nonpolar orthorhombic Pbcn polymorph of HfO2 at cation fractions of 6.25% Ca and 12.5% Ta, zero stress, one Hf26Ta4Ca2O64 special quasirandom structure (SQS) by HSE06 on r2SCAN+rVV10 geometries (remark: not checked against measurements) => highest occupied level relative to that of the polar Pca2_1 phase, aligned at the anions -0.42 eV, conduction-band offset relative to the polar Pca21 phase (anion-aligned) 0.00 eV